Computed values

| crystal | space group | method | result |
|---|---|---|---|
| Mo3Ir | Pm-3n | DFT (LDA) | density of states within about 0.2 eV of the Fermi level 1.174 states/eV per atom |
| ThPd₄Al₈ | I4/mmm | DFT (r2SCAN) | volume 16.4 Å³/atom |